Task: estimate the DFT-PBEsol result for the (11-20) surface of AuAlO2 in R-3m (8.7 Å film).
Answer: ionization potential (IP) 4.64 eV

Q: What does DFT-PBE give for tetragonal BaLi₂GeS₄(100) in I4̄2m (13.4 Å slab)?
A: The ionization potential (IP) is 6.11 eV.

Task: estimate the HSE06@PBE result for the (100) surface of HfZrO4 in Pmmn (5.4 Å film).
Answer: ionization potential (IP) 5.84 eV

Q: What does HSE06@PBE give for orthorhombic Al₅P₃As₂(100) in Imm2 (5.9 Å slab)?
A: The ionization potential (IP) is 5.90 eV.

Task: estimate the vdW-DF2 result for orthorhombic GaAl₄Sb₅(100) in Imm2 (4.4 Å slab).
Answer: ionization potential (IP) 5.04 eV

Task: estimate the DFT-PBEsol result for the (11-20) surface of Ga3AlN4 in P3m1 (6.4 Å film).
Answer: ionization potential (IP) 5.85 eV

Q: What does DFT-r2SCAN give for orthorhombic Cd₃SSe₂(010) in Imm2 (6.4 Å slab)?
A: The ionization potential (IP) is 5.98 eV.

Q: What does DFT-PBEsol give for a (111) slab of gray tin (elemental tin) (film thickness: 7.5 Å, termination: H)?
A: The ionization potential (IP) is 4.67 eV.

Task: estimate the HSE03 result for monoclinic In₃Al₂PAs₄(010) in Cm (6.3 Å slab).
Answer: ionization potential (IP) 5.50 eV

Q: What does r²SCAN+rVV10+SOC give for a 2D slab of monoclinic SnGeF₄ in P2₁ (layer count 1)?
A: The ionization potential (IP) is 6.68 eV.

Task: estimate the DFT-HSE06 result for the (10-10) surface of wurtzite InSb in P63mc (8.0 Å film).
Answer: ionization potential (IP) 4.93 eV
Experiment gives InSb (F-43m) an ionisation energy of 4.77 eV (photothreshold).

Q: What does DFT (LDA) give for wurtzite aluminium arsenide(101̄0) (10.4 Å slab)?
A: The ionization potential (IP) is 5.43 eV.
Experimentally, AlAs (F-43m) has an ionisation energy of 6 eV.

Task: estimate the PW91 result for a 2D slab of Pb₂Sn₂Se₃S (remark: doubtful).
Answer: ionization potential (IP) 4.01 eV

Task: estimate the revPBE+D3(BJ) result for a 2D slab of orthorhombic Sn₂S₃Se in Pmc2₁ (layer count 1) (remark: doubtful).
Answer: ionization potential (IP) 6.43 eV

Q: What does revPBE give for hexagonal-diamond germanium(112̄0) (film thickness: 16.2 Å, termination: H)?
A: The ionization potential (IP) is 4.26 eV.

Task: estimate the DFT-PBE result for monoclinic Hg₂ZnSSe₂(010) in Cm (6.3 Å slab).
Answer: ionization potential (IP) 5.58 eV